Computed values

Q: What does LDA on r²SCAN+rVV10 geometries give for a free-standing (101) film of 6 cation layers cut from tetragonal (P42/nmc) Hf0.5Zr0.5O2 (indexed on a 3.6 × 3.6 × 5.2 Å cell, Hf and Zr in alternate planes, bare, doped with 2 Ga for Hf and 1 O vacancy per 45 Å² cell, dopants in the second cation layer) (remark: the same calculation in r2SCAN+rVV10 missed its lab check; the doped film is only metastable; the doped film is only metastable with the dopants in the middle)?
A: The Ga dopant segregation energy referenced to the mid-film position, negative for favorable segregation is -0.232 eV per Ga.